formula & space group & functional & bulk modulus [GPa] \\
\hline
Cu2MnSnTeSe3 & Cm & SevenNet-0 (machine-learned potential) & 48 \\
PbFCl-type lanthanum fluoroselenide & #129 & PET-MAD-S 1.6 (machine-learned potential) & 81 \\
ordered Ta₅Si₀.₅Ge₀.₅ & #12 & r²SCAN & 203 \\
V3W5 & Im-3m & PET-OMAD-S (machine-learned potential) & 252 \\
MgYLu₂O & #123 & MACE-MPA-0 (machine-learned potential) & 81 \\
Ca₂PtAu & #225 & PBEsol & 68 \\
Pb₂CdS₂Se & #164 & PBEsol & 65 \\
BeZn₅S₄Se₂ & #156 & MACE-MPA-0+D3(BJ) (machine-learned potential) & 78 \\
Pd₃MgIn₂ & #164 & PET-OMAD-S (machine-learned potential) & 119 \\
Ir₃CuAl₄ & #123 & PET-OMAD-S (machine-learned potential) & 199 \\
ordered Ga₀.₂Al₀.₈P₀.₂Sb₀.₈ & #160 & PBEsol & 58 \\
Ca₂Fe₂Ge₂C & #12 & PBEsol & 86 \\
In2Ga3Al2Sb7 & R3m & PBEsol & 49 \\
MgZn₂SSe₂ & #119 & PET-OMAD-S (machine-learned potential) & 60 \\
TiIrAgGa & #216 & PBEsol & 186 \\
Ti₃NbRu₄ & #123 & PET-OMat-S (machine-learned potential) & 212 \\
Sr₂AuO₂Cl & #166 & PET-OMAD-S (machine-learned potential) & 53 \\
Ta₄Nb₃ & #191 & PBEsol & 194 \\
VMo₂N₃ & #155 & LDA & 394 \\
ordered Zr₂NTe₀.₅Se₀.₅ & #187 & MACE-MPA-0 (machine-learned potential) & 159 \\
Zr₂PtPd & #38 & PBEsol & 166 \\
Li₅AuCu₄ & #65 & PET-OMat-S (machine-learned potential) & 50 \\
ordered Ti₂Mg₀.₇₅Cd₀.₂₅ & #12 & r²SCAN & 82 \\
Sc₂HfRu₂ & #164 & HSE06 & 122 \\